DFT results

r2SCAN gives a (1 1 -1)-oriented surface of Al3BN4 (Cm) a specific surface energy of 1.91 J/m².
r²SCAN+rVV10 gives CuTaSe2 (copper tantalum selenide) (Pnnm) a net magnetic moment μ of 0.00 μB per atom.
r²SCAN+rVV10 gives BiAlO4 (bismuth aluminum oxide) (Cmmm) a mean atomic volume of 11.1 Å3/atom.
r²SCAN+rVV10 gives a (0 0 1)-oriented surface of Os5Ga2Si6 (osmium gallium silicide) (I4_122) a specific surface energy of 2.61 J/m².
r2SCAN gives Ca4Ga7AlO16 (P21) a theoretical density of 4.28 g/cm^3, a ΔE vs. competing phases of -1 meV atom⁻¹ and an E_coh per atom of 5.33 eV/atom.
r2SCAN gives LiTi16Ta5C14O9 (P31m) an enthalpy of formation of -1.65 eV/atom.
r²SCAN+rVV10 predicts that Ge4Se (Cmcm) has a net magnetic moment μ of 0.00 μB per atom.
r2SCAN predicts that Ag2Te3O8 (P-1) has an enthalpy of formation of -0.81 eV/atom.
r2SCAN gives ReCoSi (rhenium cobalt silicide) (Pnma) an enthalpy of formation of -0.26 eV/atom.
r2SCAN gives orthorhombic CoTe2 (Pnnm) a maximum local magnetic moment of 1.17 μB, a μ_0M of 0.17 T, an absolute value of the spin polarization at E_F of 100 % and an energy gain of the FM state over the most stable alternative spin configuration of 86.5 meV per magnetic atom.
r2SCAN gives Rb2MgHfO2F4 (P4/mmm) a K_0 of 106 GPa.
r2SCAN predicts that CsTh2Te3 (cesium thorium telluride) (P-3m1) has a K_0 of 40 GPa.
r²SCAN with independent particles and HSE06's gap gives Sr2CaZnGaAsO4 (P4/nmm) (gap: HSE06, wavelength: 589, thickness: 500) an absorption coefficient at 589 nm of 0.60 per μm, a theoretical maximum solar cell efficiency for a film 500 nm thick of 18.3 % and a high-frequency dielectric constant ε_∞ in the independent-particle approximation of 5.56.
r2SCAN predicts that Zn3Ga10Ge3P16 (P-43n) has a modulus of rigidity of 57 GPa and a modulus of elasticity of 140 GPa.
HSE06+D3 predicts that CsMo6O16F5 (C2) has an enthalpy of formation of -2.00 eV/atom.
r2SCAN gives a (1 1 2)-oriented surface of Zr2NbVSi2 (zirconium niobium vanadium silicide) (P-4m2) a specific surface energy of 2.32 J/m².